Simulation summary

With DFT (r2SCAN), we obtain for V2RuRhAs2 (P-4m2) a total magnetic moment per atom of 0.17 μ_B/atom. Calculations on In2ZnP2Te (Imm2) with hybrid DFT (HSE06) yield a theoretical direct band gap of 1.55 eV.